DFT results

Task: estimate the optB88-vdW result for indium substituting for silicon (site 3 of 3) in NbSi7C8 (P-4m2) (1 in every 14 substituted).
Answer: DOS within ~0.4 eV of EF 0.211 states/eV per atom

Q: What does HSE06 give for Ca2PtPd (Fm-3m)?
A: The calculated VBM–CBM gap is 0.00 eV.

Task: estimate the PBEsol result for Ta2Nb4As3P3 (Cm).
Answer: DOS within ~0.4 eV of EF 0.248 states/eV per atom

Q: What does optB86b-vdW give for TaRh2 (I41/amd)?
A: The DOS within ~0.4 eV of EF is 0.591 states/eV per atom.

Q: What does DD-r²SCANH give for Sb substituting for Nb in Li2NbO3 (C2/m) (1 in 6)?
A: The calculated electronic gap between occupied and empty levels is 2.462 eV.

Q: What does r²SCAN give for CaMgIn (P4/nmm)?
A: The formation energy per atom is -0.42 eV/atom.

Q: What does MACE-MPA-0 (machine-learned potential) give for BaIrNiAs2 (I-4m2) (remark: without LO-TO splitting)?
A: The highest-frequency Γ mode without LO–TO splitting is 210 cm-1.

Task: estimate the r²SCAN result for the neutral zinc vacancy in Nb2Zn3Ga (R-3m) (24-atom supercell).
Answer: average outward breathing displacement of the defect's nearest neighbours -0.138 angstrom and maximum displacement of a host atom from its unrelaxed position 0.183 angstrom

Task: estimate the r²SCAN+SOC result for a PdZn3(100) slab (I4/mmm) (7.4 Å thick layer).
Answer: DOS within ~0.2 eV of EF 0.275 states/eV per atom

Q: What does r²SCAN+SOC give for yttrium substituting for hafnium (7-fold site) in Hf5AgSn3 (P63/mcm) (1 in every 20 substituted) (remark: doubtful: it includes the strain energy of another functional's geometry)?
A: The energy of substitution is -0.52 eV.

Task: estimate the optB88-vdW result for the (100) surface of Ti3TaW4 (Cmm2) (6.3 Å film) (remark: doubtful: it includes the strain energy of another functional's geometry).
Answer: surface energy γ 3.03 J m-2

Task: estimate the HSE06 result for a CsCNSe(010) slab (Pnma) (12.7 Å thick layer).
Answer: E_vac − E_CBM 1.12 eV